Computed values

When tetragonal SrPbZrTiO6 (No. 82) is calculated with r2SCAN (remark: doubtful), the hole mass (harmonic mean over directions) is 1.221 m_e.

We ran r²SCAN+D3(BJ) on a sheet of WMoSe4 (C2/m) (1 layer) and found that its cleavage energy is 0.45 J/m2.